Computed values

Q: What does r²SCAN give for SrBaSiO$_{4}$ in No. 19?
A: The Ba 5p electron count per atom (filled states) is 5.9, the occupied Ba 5p band center relative to the valence band maximum is -10.55 eV, the Si 3p electron count per atom (filled states) is 0.9, the occupied Si 3p band center relative to the valence band maximum is -3.34 eV, the O 2p electron count per atom (filled states) is 5.3 and the occupied O 2p band center relative to the valence band maximum is -1.80 eV.

Q: What does r²SCAN give for LaRhPdGe2 in P4/nmm?
A: The Pd 4d electron count per atom (filled states) is 9.2, the Pd 4d-band center vs. E$_{F}$ (occupied states) is -3.84 eV, the Ge 4s electron count per atom (filled states) is 1.4, the Ge 4s-band center vs. E$_{F}$ (occupied states) is -8.95 eV, the Ge 4p electron count per atom (filled states) is 2.7 and the Ge 4p-band center vs. E$_{F}$ (occupied states) is -3.36 eV.

Task: estimate the r²SCAN result for γ-tellurium dioxide.
Answer: Te 5s electron count per atom (filled states) 1.4, occupied Te 5s band center relative to the valence band maximum -8.15 eV, Te 5p electron count per atom (filled states) 1.9, occupied Te 5p band center relative to the valence band maximum -4.33 eV, O 2p electron count per atom (filled states) 5.0 and occupied O 2p band center relative to the valence band maximum -2.77 eV

Q: What does r²SCAN+rVV10 give for AgRb$_{2}$HCl$_{6}$ in No. 14?
A: The Rb 4p electron count per atom (filled states) is 6.0, the occupied Rb 4p band center relative to the valence band maximum is -8.53 eV, the Ag 4d electron count per atom (filled states) is 9.3, the occupied Ag 4d band center relative to the valence band maximum is -3.91 eV, the H 1s electron count per atom (filled states) is 0.5 and the occupied H 1s band center relative to the valence band maximum is -4.58 eV.